Simulation summary

PtPdAg14 (Amm2), neutral Pt-on-Ag antisite (site 5 of 7), 32-atom cell; PBEsol; mean density of states in a window of roughly ±0.4 eV centred on E<sub>F</sub> 0.351 states/eV per atom
HfZrFe<sub>2</sub>Cu (#9); LDA; mean density of states in a window of roughly ±0.4 eV centred on E<sub>F</sub> 1.095 states/eV per atom
YVGe (#129), Zr<sub>Y</sub> defect, site fraction 1/8; r2SCAN; mean density of states in a window of roughly ±0.4 eV centred on E<sub>F</sub> 0.552 states/eV per atom; DOS spin polarization near E<sub>F</sub> 2.66 %; total magnetic moment per cell 5.169 Bohr magnetons; largest atomic spin magnetic moment 0.391 Bohr magnetons
Ta (Im-3m), Ni substituting for Ta, 1 in 32; PBEsol (remark: doubtful); mean density of states in a window of roughly ±0.4 eV centred on E<sub>F</sub> 1.201 states/eV per atom